First-principles data

PBE0-D3(BJ)//ωB97X-D3(BJ) run on gas-phase reaction Ru(C2H5)Cp(CO) + Si(NH2)4 → RuH(NHSi(NH2)3)(C2H5)Cp(CO), second reactant: a molecular model of an amino group; surface modeled: silicon nitride (remark: not checked against measurements) finished: enthalpy of the singlet transition state relative to the separated reactants at 298 K = 81.6 kJ mol⁻¹